* Ca2MgNSb (P4/mmm, #123): PET-OMat-S (machine-learned potential) formation energy from the elements -0.95 eV atom⁻¹
* Au2O3 (auric oxide) (Fdd2, #43): DFT (PBEsol) arithmetic mean of the Voigt and Reuss shear moduli 42.43 GPa, VRH-averaged elastic modulus E 111.4 GPa, Voigt-Reuss-Hill Poisson ratio ν_VRH 0.312, longitudinal acoustic velocity (polycrystalline average) 3.728 km s⁻¹, S-wave velocity of the polycrystalline material 1.947 km s⁻¹, θD from elastic constants 275.0 K